Calculated properties

[TM] Au₃Cu₂ in Immm: theoretical E_gap = 0.00 eV
[DFT-r2SCAN] Co₃Ga₂ in P4/mmm (remark: doubtful): magnetization M = 0.59 μB per atom
[DFT-PBEsol] Pb₃Se₂Te in P2/m: average volume per atom = 30.1 Å³/atom
[DFT-PBEsol] ScTlGeBr₆ in P312, (112̄0) surface plane, t_film = 10.5 Å: surface formation energy = 0.17 J m-2
[HSE06+D3(BJ)] InBi₂Se₄ in R3̄m, two-dimensional crystal, layer count 1: near-Fermi-level density of states (DOS, window half-width ≈ 0.2 eV) = 0.662 states/eV per atom
[rVV10] HfZrTi₂S₈ in C2/m, two-dimensional crystal, layer count 1: formation energy from the elements = -1.46 eV per atom
[DFT-PBEsol] zirconium nitride in I4/mmm, neutral Zr monovacancy (V_Zr), biaxially strained by +1.6% in the (001) plane, cell of 32 atoms: near-Fermi-level density of states (DOS, window half-width ≈ 0.4 eV) = 0.327 states/eV per atom
[DFT-PBEsol] MgAu₅Ag₂ in C2/m, Zn at the Mg position (Zn_Mg), 1/4 substitution: substitution energy = 1.12 eV
[DSH] Rb₂ThCl₂I₄ in C2/m, neutral Cl monovacancy (V_Cl), periodic cell with 36 atoms: theoretical largest gap near EF = 3.638 eV, net spin magnetization integrated over the cell = 1 Bohr magnetons, largest local magnetic moment (spin contribution) = 0.305 Bohr magnetons
[DFT (LDA)] gallium fluoride in Cmcm, neutral F monovacancy (V_F) (site 4 of 4), Ga-rich environment, 24 atoms per supercell (remark: doubtful: it includes the strain energy of another functional's geometry): formation enthalpy = 1.99 eV
[DFT-HSE06] HfZrNbN₂ in R3m: single-crystal elastic constant C33 = 432.2 GPa, single-crystal elastic constant C44 = 142.5 GPa, ν (Hill average) = 0.265
[DFT-r2SCAN] MgLu₂Ni₉ in R3m: isotropic aggregate VS = 2.737 km s⁻¹, Debye temperature (elastic) = 385.1 K